| Compound | Space group | Functional | Result |
|---|---|---|---|
| Cu5(NH3)4(CN)6 | P21/c | HSE06 | calculated minimum vertical gap between the valence and conduction bands 3.04 eV |
| YSb3Se6 | P21/m | r²SCAN+rVV10 | calculated minimum vertical gap between the valence and conduction bands 0.97 eV |
| InNbO3 | R-3 | HSE06 | calculated minimum vertical gap between the valence and conduction bands 2.75 eV; density 4.46 g/cc; E_hull (compound itself excluded from the hull) 53 meV atom⁻¹ |
| Ba2ZnP2 | Ibam | HSE06 | calculated minimum vertical gap between the valence and conduction bands 1.43 eV; calculated energy gap including spin-orbit interaction 1.26 eV |